barium calcium niobate (Ba3CaNb2O9) in P-3m1, #164 | DD-RSH-CAM with spin-orbit coupling | computed minimum direct energy gap less the fundamental gap with the dielectric-dependent range-separated hybrid DD-RSH-CAM 0.15 eV
Ge3Te4 in R-3m, #166 | optB86b-vdW | volume 27.4 Å³/atom
LiLaC2N4 in P2_1/m, #11 | r2SCAN+rVV10, without spin-orbit coupling, over all directions | electron band mass 3.01 m0
Sc5MgAl4 in P4/mmm | r2SCAN | volumetric mass density 2.98 g/cm3 | decomposition energy (negative if stable) 21 meV per atom | cohesive energy per atom 4.01 eV/atom | total DOS at the Fermi energy 0.48 per eV per atom